Q: What does r²SCAN+U give for MgMoF5 (P21/c)?
A: The site-projected magnetic moment of Mo is 1.68 Bohr magnetons.

Task: estimate the r2SCAN result for EuV$_{2}$Al$_{20}$ (Fd$\bar{3}$m, No. 227).
Answer: site-projected magnetic moment of Eu 6.70 Bohr magnetons